DFT results

The band of the antisymmetric Cu-O stretch of O bonded to three Cu (2 modes per cell) at the reacting site after the step RuO4 → RuO3* + O* on bare Cu(111) (0.9 nm² cell) was studied in PBEsol (remark: the product may have lower forms), where its average length of the stretching bonds equals 1.868 Å.
Within PBEsol ΔSCF on r2SCAN+rVV10 geometries, a C atom (in C2H6N; bonded to 3 H and N; one of 2 alike) of the adsorbed product of the step SiH(NMe2)3 → SiH(NMe2)2* + NMe2* on bare Ge(100), with buckled dimers (p(2×2)) (coverage 0.78 per nm²) (remark: its lab check passed, but had no case like this; the product may have lower forms) is found to have an EB(C 1s) (adsorbate-free surface E_vac = 0, calibrated to one experimental line) of 290.00 eV.
Within r2SCAN, a pair made of a substitutional F impurity at the C site and a substitutional Sc impurity at the Si site (F_C–Sc_Si) in 4H-SiC (4H polytype, charge 0, C1 but nearly Cs symmetry, atom: the defect's F, with 1 Si and 1 Sc as neighbours) is found to have an on-site IFC along the stiffest principal axis (rest of the lattice fixed) of 34.7 eV/Å², an on-site force constant along the intermediate principal axis (all other atoms fixed) of 5.60 eV/Å² and a lowest eigenvalue of the single-atom Hessian (all other atoms frozen) of 2.48 eV/Å².
Within BEEF-vdW on rev-vdW-DF2 geometries, an ordered monolayer of C6H6O (R-OH → RO* + ½ H2, R = phenyl) on bare Rh(111) (4.02 molecules per nm², 2 per cell) (remark: not checked against measurements; a ring has leant over, and binds through its carbons) is found to have a reaction energy per molecule relative to the uncoated surface and gas-phase molecules (negative = favorable) of -0.42 eV.